ferrous sulfate(100) surface in Pmn2_1, 11.9 Å film
functional: HISS
remark: not the ground state
calculated energy band gap: 5.74 eV